Computed values

O dangling bond (backed by three Hf) with added H near the interface of amorphous HfO2 on monolayer MoS2, z = 2.0 Å into amorphous HfO2, with z = 0 at interface 1 by HSE06+D3(BJ) (remark: one site in one model; shallow levels aren't counted; a lower structure may be missing) => charge state stable throughout the bandgap of single-layer MoS2 0.00 e
interstitial H near the interface of h-BN on monolayer MoS2, 3.6 Å into the h-BN from interface 2, bonded to 1 N at charge +1, bonded to 2 B at charge -1 by r2SCAN+rVV10 (remark: one site in one model; shallow levels aren't counted; includes a wider rearrangement of the stack) => charge state stable throughout the bandgap of single-layer MoS2 1 e
an O dangling bond (backed by two Al) with added H near the interface of amorphous Al2O3 on monolayer MoS2, 1.7 Å into the amorphous Al2O3 from interface 1 by r2SCAN+rVV10 (remark: one site in one model; shallow levels aren't counted; a lower structure may be missing) => charge state stable throughout the bandgap of single-layer MoS2 0.00 e